First-principles data

| Compound | Space group | Functional | Result |
|---|---|---|---|
| SrAu2ZnAl | I-4m2 | r²SCAN | quadrupole coupling size (Zn) 3.81 MHz; highest NQR line (Zn) 1.14 MHz; field gradient Vzz (Al) -1.05 ×10²¹ V/m²; field gradient's asymmetry (Al) 0.00; quadrupole coupling size (Al) 3.74 MHz; highest NQR line (Al) 1.12 MHz |
| Ge2VF8 | P-1 | r2SCAN+U+rVV10 | quadrupole coupling size (V) 1.24 MHz; highest NQR line (V) 0.253 MHz |
| tetragonal BiSb₂Zr₂ | P4/mbm, #127 | r²SCAN | quadrupole coupling size (Bi) 788 MHz; highest NQR line (Bi) 131 MHz; field gradient Vzz (Sb) 5.30 ×10²¹ V/m²; field gradient's asymmetry (Sb) 0.37; quadrupole coupling size (Sb) 69.6 MHz; highest NQR line (Sb) 20.3 MHz |
| trigonal Cl₆CsGeV | P312, #149 | r2SCAN+U+rVV10 | quadrupole coupling size (Ge) 4.75 MHz; highest NQR line (Ge) 0.792 MHz; field gradient Vzz (V) 7.05 ×10²¹ V/m²; field gradient's asymmetry (V) 0.00; quadrupole coupling size (V) 8.86 MHz; highest NQR line (V) 1.90 MHz |
| tetragonal CaMg₂Pt₂ | I4/mmm, #139 | r²SCAN | quadrupole coupling size (Mg) 0.761 MHz; highest NQR line (Mg) 0.228 MHz |
| Ag2CoV2S6 | C2/m | r²SCAN | quadrupole coupling size (V) 6.95 MHz; highest NQR line (V) 1.35 MHz |
| triclinic C₂₀H₂₈Cl₂CoN₈O₁₂ | P1̄, #2 | r2SCAN+rVV10 | quadrupole coupling size (Cl) 1.29 MHz; highest NQR line (Cl) 0.716 MHz |
| hexagonal Cu₃Hf₃Ni₂ | P6̄2m, #189 | r²SCAN | quadrupole coupling size (Ni) 23.6 MHz; highest NQR line (Ni) 11.8 MHz; field gradient Vzz (Cu) 5.12 ×10²¹ V/m²; field gradient's asymmetry (Cu) 0.23; quadrupole coupling size (Cu) 27.2 MHz; highest NQR line (Cu) 13.7 MHz |
| tetragonal Hf₂InNZr | P4/mmm, #123 | r²SCAN | quadrupole coupling size (Zr) 39.0 MHz; highest NQR line (Zr) 11.7 MHz; field gradient Vzz (In) 3.54 ×10²¹ V/m²; field gradient's asymmetry (In) 0.00; quadrupole coupling size (In) 66.1 MHz; highest NQR line (In) 11.0 MHz |
| orthorhombic NSc₃Zn | Cmmm, #65 | r²SCAN | quadrupole coupling size (N) 0.128 MHz; highest NQR line (N) 0.110 MHz |
| tetragonal Al₂BaMgRh | P4/mmm, #123 | r²SCAN | quadrupole coupling size (Al) 22.1 MHz; highest NQR line (Al) 6.56 MHz |
| Pt8ZnAl2 | C2/m | r²SCAN | quadrupole coupling size (Al) 5.44 MHz; highest NQR line (Al) 1.62 MHz |
| orthorhombic BaPtS₂ | Cmcm, #63 | r2SCAN+rVV10 | quadrupole coupling size (S) 22.9 MHz; highest NQR line (S) 11.5 MHz |
| monoclinic AuBrS | P2₁/c, #14 | r2SCAN+rVV10 | quadrupole coupling size (Br) 359 MHz; highest NQR line (Br) 180 MHz |
| rhombohedral AlH₆Nd | R3̄m, #166 | r²SCAN | quadrupole coupling size (H) 0.049 MHz; highest NQR line (H) 0.045 MHz |
| VSbSe4 | C2/m | r2SCAN+rVV10 | quadrupole coupling size (Sb) 28.7 MHz; highest NQR line (Sb) 7.65 MHz |
| hexagonal As₃In₃La₁₀ | P6̄2m, #189 | r²SCAN | quadrupole coupling size (As) 41.8 MHz; highest NQR line (As) 23.0 MHz |
| monoclinic C₅H₅BBrF₄N | C2/c, #15 | r2SCAN+rVV10 | quadrupole coupling size (N) 0.956 MHz; highest NQR line (N) 0.853 MHz; field gradient Vzz (Br) 76.4 ×10²¹ V/m²; field gradient's asymmetry (Br) 0.13; quadrupole coupling size (Br) 570 MHz; highest NQR line (Br) 286 MHz |
| trigonal AlCaSi₂ | P3̄m1, #164 | r²SCAN | quadrupole coupling size (Al) 2.93 MHz; highest NQR line (Al) 0.880 MHz |
| LiCuF2 | R-3m | r²SCAN | quadrupole coupling size (Cu) 25.7 MHz; highest NQR line (Cu) 12.8 MHz; field gradient Vzz (F) 9.82 ×10²¹ V/m²; field gradient's asymmetry (F) 0.00 |
| tetragonal Cu₄Zr | I4/m, #87 | r²SCAN | quadrupole coupling size (Cu) 11.0 MHz; highest NQR line (Cu) 5.71 MHz |
| MnIn2SbSe6 | C2/c | r2SCAN+rVV10 | quadrupole coupling size (In) 118 MHz; highest NQR line (In) 19.6 MHz; field gradient Vzz (Sb) 1.26 ×10²¹ V/m²; field gradient's asymmetry (Sb) 0.32; quadrupole coupling size (Sb) 16.6 MHz; highest NQR line (Sb) 4.87 MHz |
| hexagonal GaInMg | P6̄2m, #189 | r²SCAN | quadrupole coupling size (In) 66.1 MHz; highest NQR line (In) 10.5 MHz |
| tetragonal B₂Mg₂NbRh₅ | P4/mbm, #127 | r²SCAN | quadrupole coupling size (Nb) 51.2 MHz; highest NQR line (Nb) 8.53 MHz; field gradient Vzz (B) -0.18 ×10²¹ V/m²; field gradient's asymmetry (B) 0.69; quadrupole coupling size (B) 0.173 MHz; highest NQR line (B) 0.093 MHz |